DFT results

| Formula | Symmetry | Functional | K_0 [GPa] | measured |
|---|---|---|---|---|
| Y6As2PS3 | C2/m, #12 | r2SCAN meta-GGA | 89 | - |
| GaAg2S3 | Imm2, #44 | r2SCAN meta-GGA | 64 | - |
| CsAuF6 | R-3 | r2SCAN meta-GGA | 15 | - |
| Mo5Ti | Cmmm, #65 | r2SCAN meta-GGA | 245 | - |
| TiCaSiO5 | C2/c, #15 | r2SCAN meta-GGA | 136 | bulk modulus = 131.4 GPa (titanite structure, A2/a, isothermal, high-pressure phase, fit to data above 3.6 GPa, K' fixed at 4, high-pressure X-ray diffraction) |